Calculated properties

SiO₂ (amorphous, Si-CH₃ coverage 4.1 nm⁻²), C atom (in a molecule with no bond to the surface; bonded to 2 H, C and P) of intact adsorbed BuPO3H2, coverage 0.69 per nm² | r2SCAN on r2SCAN+rVV10 geometries (remark: one small patch, and a learned potential made the glass) | ground-state QTAIM charge of C: -0.62 e | Bader charge on core-ionised C, counting the hole's positive charge: -1.36 e | change in adsorbate Bader electron population from the ground state to the core-hole state (overestimates electron transfer): 0.06
bare Ru(0001), C atom (bonded to 3 H and C) of intact adsorbed RuCpEt(CO)2, coverage 0.99 per nm² | r2SCAN on r2SCAN+rVV10 geometries (remark: at best metastable, as a reacted form is lower) | ground-state QTAIM charge of C: 0.02 e